Simulation summary

[rVV10] orthorhombic CrSeBr in Pmmn, sheet, 2-layer: max. atomic spin moment ms = 2.964 μB, magnetocrystalline anisotropy energy (positive for an easy axis) = -0.031 meV per atom, magnetocrystalline anisotropy energy per unit film area (positive for an easy axis) = -0.318 mJ/m², orbital magnetic moment of the most magnetic element = 0.002 μB
[HISS] tetragonal Tl2MnCl2Br4 in I4/mmm, (101) face, film thickness 22.8 Å: max. atomic spin moment ms = 3.546 μB